First-principles data

When NaCl-type NaI is calculated with GLLB-SC, the calculated smallest valence-to-conduction band gap at the same k-point is 6.750 eV. Measurements on it find a band gap of 5.9 eV.

When C (space group R-3) is calculated with PBE, the calculated smallest valence-to-conduction band gap at the same k-point is 4.742 eV. When C (diamond, Fd-3m) is measured, the smallest direct gap is 7.3 eV (298 K).

When Lu3InN4 (space group I4/mmm) is calculated with r2SCAN, the calculated smallest valence-to-conduction band gap at the same k-point is 1.137 eV.

We ran PBE0@PBE on Si (space group C2/m) (+2.4% uniaxial strain along [100]) and found that its calculated smallest valence-to-conduction band gap at the same k-point is 1.744 eV. Experimentally, unstrained Si (diamond, Fd-3m) has a smallest direct gap of 3.45 eV (single crystal, onset of direct transitions).

When a two-dimensional (2D) nanosheet of As2Se3 is calculated with rSCAN, the calculated smallest valence-to-conduction band gap at the same k-point is 1.050 eV.

When MoSi2-type OsAl2 ((001) biaxial strain, ε = -0.8%) is calculated with r2SCAN, the calculated smallest valence-to-conduction band gap at the same k-point is 1.514 eV.

When wurtzite SnC (wurtzite-type initial configuration) is calculated with r2SCAN, the calculated smallest valence-to-conduction band gap at the same k-point is 1.165 eV.

When La4Hf3O12 (space group R-3) is calculated with TPSS, the calculated smallest valence-to-conduction band gap at the same k-point is 4.429 eV.

When ordered Sn0.5Ge0.5C7 (space group P-4m2) is calculated with PBE0@PBE, the calculated smallest valence-to-conduction band gap at the same k-point is 3.561 eV.

When PbBrI (space group P3m1) ((0001) biaxial strain, ε = +0.8%) is calculated with r²SCANh, the calculated smallest valence-to-conduction band gap at the same k-point is 3.275 eV.

We ran HSE06@PBE on LuGa2AlS6 (space group R3) and found that its calculated smallest valence-to-conduction band gap at the same k-point is 2.169 eV.

When ordered Ba0.5Sr0.5ZrO3 (space group P4/mmm) (+1.5% (001) biaxial strain, out-of-plane dimension fixed) is calculated with LAK, the calculated smallest valence-to-conduction band gap at the same k-point is 4.093 eV.

When Sc2O2S (space group P6_3/mmc) (ε_[1-100] = +1.5%, uniaxial) is calculated with GW (G0W0@PBEsol), the calculated smallest valence-to-conduction band gap at the same k-point is 4.113 eV.

When TiRuO3 (space group R-3) is calculated with r²SCANh, the calculated smallest valence-to-conduction band gap at the same k-point is 1.626 eV.

We ran PBEsol on In6TeO12 (space group R-3) and found that its calculated smallest valence-to-conduction band gap at the same k-point is 1.128 eV.

When cubic perovskite SrTiO3 is calculated with PBE0, the calculated smallest valence-to-conduction band gap at the same k-point is 4.356 eV. Experimentally, it has a smallest direct gap of 3.75 eV (cubic perovskite, Γ-Γ).